| Crystal | Space group | System | Theory | Result | experiment |
|---|---|---|---|---|---|
| zinc oxide (ZnO) | P6$_3$mc | - | HSE06 | calculated bandgap 2.35 eV | ZnO (wurtzite, P63mc): band gap 3.37 eV (bulk) |
| ordered W$_{0.5}$Mo$_{0.5}$ | Cmmm | - | PET-MAD-S 1.6 (machine-learned potential) | B$_0$ 217 GPa | - |
| ordered CdSe$_{0.5}$Te$_{0.5}$ | R3m | ε$_{biax}$ = -1% in the (0001) plane | HSE06@PBE | calculated bandgap 0.77 eV | - |
| ordered Ba$_{0.4}$Sr$_{0.6}$CrO$_3$ | P4mm | - | PBE+U | average volume per atom 12.1 A^3/atom | - |
| NiPdGe$_2$Co$_4$O$_8$ | C2/m | - | MACE-MPA-0 (machine-learned potential) | Voigt–Reuss–Hill shear modulus 61.03 GPa; Young's modulus (Voigt–Reuss–Hill average) 161.7 GPa | - |
| hafnium niobium nitride (HfNb$_3$N$_4$) | R$\bar{3}$m | under 4 GPa | PBEsol | average volume per atom 10.6 A^3/atom | - |
| Cd$_2$Zn$_4$S$_3$Te$_3$ | Cm | ε$_{biax}$ = +3% in the (001) plane | r2SCAN | electron band mass 0.13 m_e | - |
| TiMo$_3$CN$_3$ | P3m1 | ε$_{biax}$ = -1.6% in the (0001) plane | r2SCAN | cell length a 2.830 Å; lattice constant c 11.30 Å; density ρ 8.261 g/cc; average distance from each atom to its closest neighbor 2.144 Å; minimum distance from Mo to its nearest neighbors 2.124 Å; maximum first-shell Mo–neighbour separation r$_{max}$ 2.239 Å | - |